First-principles data

According to PBEsol on HSE06 geometries, As on Si's site next to Zn on Si's site in diamond cubic Si [Fd-3m] (charge +1, spin 1, about C3v symmetry, nucleus: Si with 4 Si at 2.33 to 2.36 Å, 3.86 Å from the atom with the most spin, mean of 3 alike) (remark: the ground state is unsure; probably depends on the cell's size; the isotropic part lacks core polarization) has a Fermi-contact hyperfine coupling a for silicon-29 of 1.18 MHz and a ²⁹Si dipolar hyperfine coupling T (A∥ = a_iso + 2T) of -0.71 MHz.